Computed values

compound	symmetry	system	method	remark	result
GaN	-	defect pair of an As atom occupying a N lattice site and a Li atom occupying a Ga lattice site, in its lowest form at each charge	HSEsol	not checked against measurements	relaxation volume (charge 0) 8.9 Å³; slope of the formation energy with tensile biaxial strain in the (001) plane (charge 0) -46 meV/%; slope of the formation energy with tensile strain under uniaxial stress along [100] (charge 0, minimum over orientations) -97 meV/%; slope of the formation energy with tensile strain under uniaxial stress along [100] (charge 0, maximum over orientations) 131 meV/%
zircon (ZrSiO4)	-	defect pair of a P atom occupying a Si lattice site and an Y atom occupying a Zr lattice site, in its lowest form at each charge	hybrid DFT (HSE06)	not checked against measurements	relaxation volume (charge +1, Fermi level at the valence band top) 7.7 Å³; relaxation volume (charge +1, Fermi level at the conduction band bottom) 12.1 Å³
Ni2Si	Pnma	He migration by the interstitial mechanism, at the highest saddle for diffusion in three dimensions, He next to 3 Ni and 1 Si	DFT (r2SCAN)	rough, from a coarse k-mesh	relaxation volume 10.4 Å³
rhombohedral perovskite LaAlO3	-	interstitial Ag, in the lowest form on its migration path	DFT (PBEsol)	rough, as the host's stress is far from linear; a rival form or path lies close; not checked against measurements	relaxation volume (charge +1, Fermi level at the valence band top) 23.6 Å³; relaxation volume (charge +1, Fermi level at the conduction band bottom) 22.5 Å³
ZnO	-	Ag atom occupying a Zn lattice site, in its lowest form at each charge	DFT (r2SCAN)	a doubtful electronic state; not checked against measurements	relaxation volume (charge +1, Fermi level at the valence band top) 7.0 Å³; relaxation volume (charge +1, Fermi level at the conduction band bottom) 8.7 Å³; slope of the formation energy with tensile biaxial strain in the (001) plane (charge +1, Fermi level at the valence band top) -46 meV/%; slope of the formation energy with tensile strain under uniaxial stress along [100] (charge +1, Fermi level at the valence band top, minimum over orientations) -12 meV/%; slope of the formation energy with tensile strain under uniaxial stress along [100] (charge +1, Fermi level at the valence band top, maximum over orientations) -12 meV/%
Co	No. 194	interstitial He, ferromagnetic, another low site, He next to 4 Co, 1.39 Å from the nearest ideal Co site	RPBE	rough, from a coarse k-mesh	relaxation volume 9.1 Å³
MgO	-	defect pair of a Li atom occupying a Mg lattice site and a Na atom occupying a Mg lattice site, in its lowest form at each charge	HSEsol	not checked against measurements	relaxation volume (charge -1, Fermi level at the valence band top) 5.7 Å³; relaxation volume (charge -1, Fermi level at the conduction band bottom) -4.4 Å³
quartz-type GeO2	-	defect pair of a N atom occupying an O lattice site and a P atom occupying a Ge lattice site, in its lowest form at each charge	DFT (r2SCAN)	the pair may not be bound; not checked against measurements	relaxation volume (charge +1, Fermi level at the valence band top) -8.5 Å³; relaxation volume (charge +1, Fermi level at the conduction band bottom) -1.8 Å³
alpha-Al2O3	-	defect pair of a Mg atom occupying an Al lattice site and interstitial Cu, in its lowest form at each charge	DFT (r2SCAN)	not checked against measurements	relaxation volume (charge +1, Fermi level at the valence band top) 13.7 Å³; relaxation volume (charge +1, Fermi level at the conduction band bottom) 21.7 Å³
cubic Sc2O3	No. 206	defect pair of an In atom occupying a Sc lattice site and a Sc vacancy defect, in the lowest form on its migration path	DFT (r2SCAN)	a rival form or path lies close; not checked against measurements	relaxation volume (charge -3, Fermi level at the valence band top) 12.9 Å³; relaxation volume (charge -3, Fermi level at the conduction band bottom) 9.0 Å³
CdTe	-	defect pair of a Cl atom occupying a Te lattice site and a Cd vacancy defect, in its lowest form at each charge	hybrid DFT (HSE06)	not checked against measurements	relaxation volume (charge +1, Fermi level at the valence band top) -2.8 Å³; relaxation volume (charge +1, Fermi level at the conduction band bottom) 10.9 Å³; slope of the formation energy with tensile biaxial strain in the (001) plane (charge +1, Fermi level at the valence band top, minimum over orientations) -19 meV/%; slope of the formation energy with tensile biaxial strain in the (001) plane (charge +1, Fermi level at the valence band top, maximum over orientations) 54 meV/%; slope of the formation energy with tensile strain under uniaxial stress along [110] (charge +1, Fermi level at the valence band top, minimum over orientations) -15 meV/%; slope of the formation energy with tensile strain under uniaxial stress along [110] (charge +1, Fermi level at the valence band top, maximum over orientations) 50 meV/%
AlN	-	defect pair of a Si atom occupying an Al lattice site and a Ti atom occupying an Al lattice site, in its lowest form at each charge	DFT (r2SCAN)	not checked against measurements	relaxation volume (charge +1, Fermi level at the valence band top) 1.4 Å³; relaxation volume (charge +1, Fermi level at the conduction band bottom) 8.1 Å³; slope of the formation energy with tensile biaxial strain in the (001) plane (charge +1, Fermi level at the valence band top) 21 meV/%; slope of the formation energy with tensile strain under uniaxial stress along [100] (charge +1, Fermi level at the valence band top, minimum over orientations) -12 meV/%; slope of the formation energy with tensile strain under uniaxial stress along [100] (charge +1, Fermi level at the valence band top, maximum over orientations) 24 meV/%
o-HfO2	No. 29	defect pair of a Sc atom occupying a Hf lattice site and a Sc atom occupying a Hf lattice site, in its lowest form at each charge	hybrid DFT (HSE06)	not checked against measurements	relaxation volume (charge 0) 3.6 Å³; slope of the formation energy with tensile biaxial strain in the (001) plane (charge 0) 2 meV/%; slope of the formation energy with tensile strain under uniaxial stress along [100] (charge 0) 49 meV/%
4H-SiC	-	defect pair of a C-on-Si antisite defect and a Sc atom occupying a Si lattice site, in its lowest form at each charge	DFT (r2SCAN)	not checked against measurements	relaxation volume (charge +1, Fermi level at the valence band top) -0.1 Å³; relaxation volume (charge +1, Fermi level at the conduction band bottom) 0.3 Å³; slope of the formation energy with tensile biaxial strain in the (001) plane (charge +1, Fermi level at the valence band top) -73 meV/%; slope of the formation energy with tensile strain under uniaxial stress along [100] (charge +1, Fermi level at the valence band top, minimum over orientations) -54 meV/%; slope of the formation energy with tensile strain under uniaxial stress along [100] (charge +1, Fermi level at the valence band top, maximum over orientations) 11 meV/%
β-Si3N4	No. 176	defect pair of a C atom occupying a N lattice site and a Mg atom occupying a Si lattice site, in its lowest form at each charge	hybrid DFT (HSE06)	not checked against measurements	relaxation volume (charge -1, Fermi level at the valence band top) 9.6 Å³; relaxation volume (charge -1, Fermi level at the conduction band bottom) 7.4 Å³; slope of the formation energy with tensile biaxial strain in the (001) plane (charge -1, Fermi level at the valence band top) -368 meV/%; slope of the formation energy with tensile strain under uniaxial stress along [100] (charge -1, Fermi level at the valence band top, minimum over orientations) -146 meV/%; slope of the formation energy with tensile strain under uniaxial stress along [100] (charge -1, Fermi level at the valence band top, maximum over orientations) -56 meV/%
MoN	No. 62	B interstitial migration, at rest B takes a site of N and pushes that atom out, at the highest saddle for diffusion within the (100) plane, B next to 1 N, host N displaced off the lattice sites	DFT (r2SCAN)	rough, from a coarse k-mesh	relaxation volume 10.5 Å³
GaP	-	defect pair of a Cd atom occupying a Ga lattice site and a Mg atom occupying a Ga lattice site, in its lowest form at each charge	hybrid DFT (HSE06)	the pair may not be bound; not checked against measurements	relaxation volume (charge -2, Fermi level at the valence band top) 16.3 Å³; relaxation volume (charge -2, Fermi level at the conduction band bottom) 22.8 Å³; slope of the formation energy with tensile biaxial strain in the (001) plane (charge -2, Fermi level at the valence band top, minimum over orientations) -109 meV/%; slope of the formation energy with tensile biaxial strain in the (001) plane (charge -2, Fermi level at the valence band top, maximum over orientations) -89 meV/%; slope of the formation energy with tensile strain under uniaxial stress along [110] (charge -2, Fermi level at the valence band top, minimum over orientations) -54 meV/%; slope of the formation energy with tensile strain under uniaxial stress along [110] (charge -2, Fermi level at the valence band top, maximum over orientations) -38 meV/%
HfZrO4	Pc	N on O's site next to Sc on Hf's site, an ordered alloy, in its lowest form at each charge	DD-r2SCAN	not checked against measurements	relaxation volume (charge 0) 4.3 Å³; slope of the formation energy with tensile biaxial strain in the (001) plane (charge 0) -21 meV/%; slope of the formation energy with tensile strain under uniaxial stress along [100] (charge 0) 61 meV/%
PdSi	No. 62	off-center Cl on the Pd site	DFT (r2SCAN)	only metastable, as the same atoms are lower as a pair	relaxation volume (192-site supercell) 12.7 Å³; distance from the defect atom to the nearest Si atom 2.13 Å; displacement of the Cl defect atom from the center of its site 1.11 Å; Bader charge of the Cl defect atom -0.77 e
rutile SnO2	No. 136	Sb atom occupying a Sn lattice site, in its lowest form at each charge	DD-r2SCAN	not checked against measurements	relaxation volume (charge +1, Fermi level at the valence band top) -2.9 Å³; relaxation volume (charge +1, Fermi level at the conduction band bottom) 5.7 Å³; slope of the formation energy with tensile biaxial strain in the (001) plane (charge +1, Fermi level at the valence band top) 52 meV/%; slope of the formation energy with tensile strain under uniaxial stress along [100] (charge +1, Fermi level at the valence band top) 10 meV/%
monoclinic Ga2O3	-	defect pair of a Ca atom occupying a Ga lattice site and interstitial H, in its lowest form at each charge	HSEsol	not checked against measurements	relaxation volume (charge 0) 12.7 Å³; slope of the formation energy with tensile biaxial strain in the (001) plane (charge 0) -256 meV/%; slope of the formation energy with tensile strain under uniaxial stress along [100] (charge 0) -82 meV/%
α-quartz SiO2	P3221	Al on Si's site next to interstitial K, in its lowest form at each charge	hybrid DFT (HSE06)	depends on the cell's size; not checked against measurements	relaxation volume (charge 0) 44.1 Å³; slope of the formation energy with tensile biaxial strain in the (001) plane (charge 0) -187 meV/%; slope of the formation energy with tensile strain under uniaxial stress along [100] (charge 0, minimum over orientations) -119 meV/%; slope of the formation energy with tensile strain under uniaxial stress along [100] (charge 0, maximum over orientations) -66 meV/%
C	No. 227	defect pair of Sn on a lattice site and interstitial H, in its lowest form at each charge	DD-r2SCAN	the pair may not be bound	relaxation volume (charge 0) 21.4 Å³; slope of the formation energy with tensile biaxial strain in the (001) plane (charge 0, minimum over orientations) -1191 meV/%; slope of the formation energy with tensile biaxial strain in the (001) plane (charge 0, maximum over orientations) -974 meV/%; slope of the formation energy with tensile strain under uniaxial stress along [110] (charge 0, minimum over orientations) -697 meV/%; slope of the formation energy with tensile strain under uniaxial stress along [110] (charge 0, maximum over orientations) -481 meV/%
Si2N2O	No. 36	defect pair of a N-on-O antisite defect and an O-on-N antisite defect, in its lowest form at each charge	DD-r2SCAN	not checked against measurements	relaxation volume (charge +1, Fermi level at the valence band top) -1.8 Å³; relaxation volume (charge +1, Fermi level at the conduction band bottom) 8.3 Å³
Si	-	defect pair of B on a lattice site and Se on a lattice site, in its lowest form at each charge	hybrid DFT (HSE06)	-	relaxation volume (charge +1, Fermi level at the valence band top) -11.3 Å³; relaxation volume (charge +1, Fermi level at the conduction band bottom) -14.1 Å³; slope of the formation energy with tensile biaxial strain in the (001) plane (charge +1, Fermi level at the valence band top) 87 meV/%; slope of the formation energy with tensile strain under uniaxial stress along [110] (charge +1, Fermi level at the valence band top, minimum over orientations) 30 meV/%; slope of the formation energy with tensile strain under uniaxial stress along [110] (charge +1, Fermi level at the valence band top, maximum over orientations) 51 meV/%
hexagonal La2O3	-	defect pair of a F atom occupying an O lattice site and a Zr atom occupying a La lattice site, in its lowest form at each charge	DFT (r2SCAN)	not checked against measurements	relaxation volume (charge 0) -1.5 Å³; slope of the formation energy with tensile biaxial strain in the (001) plane (charge 0) -23 meV/%; slope of the formation energy with tensile strain under uniaxial stress along [100] (charge 0, minimum over orientations) -51 meV/%; slope of the formation energy with tensile strain under uniaxial stress along [100] (charge 0, maximum over orientations) 29 meV/%
GaAs	-	defect pair of a Cu atom occupying a Ga lattice site and a S atom occupying an As lattice site, in its lowest form at each charge	DFT (r2SCAN)	-	relaxation volume (charge 0) -10.0 Å³; slope of the formation energy with tensile biaxial strain in the (001) plane (charge 0, minimum over orientations) 44 meV/%; slope of the formation energy with tensile biaxial strain in the (001) plane (charge 0, maximum over orientations) 67 meV/%; slope of the formation energy with tensile strain under uniaxial stress along [110] (charge 0, minimum over orientations) 13 meV/%; slope of the formation energy with tensile strain under uniaxial stress along [110] (charge 0, maximum over orientations) 53 meV/%
TaN	No. 187	S interstitial migration, at rest S takes a site of N and pushes that atom out, at the highest saddle for diffusion in three dimensions, S next to 3 Ta and 6 N	DFT (r2SCAN)	rough, from a coarse k-mesh	relaxation volume 24.7 Å³
NiAl	No. 221	N at a vacancy of Ni near Ni on Al's site	DFT (r2SCAN)	-	relaxation volume (216-site supercell) -1.7 Å³; distance from the defect atom to the nearest Ni atom 1.91 Å; Bader charge of the N defect atom -2.32 e
TiSi2	No. 63	one B atom captured by the Si monovacancy, the lowest of the inequivalent Si sites, B next to 2 Si and 6 Ti	DFT (r2SCAN)	rough, from a coarse k-mesh	relaxation volume -7.1 Å³
InP	-	interstitial Pt, in the lowest form on its migration path	hybrid DFT (HSE06)	the same calculation in r2SCAN missed its lab check	relaxation volume (charge 0) 13.7 Å³
Al3Ni	No. 62	defect pair of interstitial O and a Ni vacancy defect	DFT (r2SCAN)	-	relaxation volume (192-site supercell) 3.1 Å³; distance from the defect atom to the nearest Al atom 1.82 Å; distance from the O defect atom to the center of the vacant site 2.16 Å